Computed values

## TaSe₄ [C2/c]
r2SCAN+rVV10 results
volume: 24.0 Å³ per atom

## tin hexathiohypodiphosphate [R3̄]
vdW-DF-cx results
formation energy: -0.34 eV per atom

## FeCo4Al [C2/m]
r2SCAN meta-GGA results
remark: 76% if the elements aren't told apart
share of the equilibrium shape on its main form of face: 27 %

## Li₂SrGeTe₄ [I4̄2m]
HSE06+D3 results
calculated band gap: 0.59 eV

## TaVMo₂B₄ [Amm2]
r2SCAN meta-GGA results
elongation of the equilibrium shape: 1.06
flatness of the equilibrium shape: 1.01
share of the equilibrium shape on its main form of face: 51 %
mean surface energy of the equilibrium shape: 3.165 J/m²
formation energy of a 5 nm particle: -0.453 eV per atom
sphericity of the equilibrium shape: 0.94

## HoRuGe [Pnma], (101) surface
RPBE results
adsorption energy of C by RPBE: 1.56 eV

## Sb₄P₃O₁₆Se [Cm], (010) surface plane
r2SCAN+rVV10 results
remark: perhaps lowered by a distortion
surface energy: 0.85 J/m²

## In4SbTe3 [I4/mmm]
r2SCAN+rVV10 results
elongation of the equilibrium shape: 1.02
flatness of the equilibrium shape: 1
mean surface energy of the equilibrium shape: 0.42 J/m²
formation energy of a 5 nm particle: -0.229 eV per atom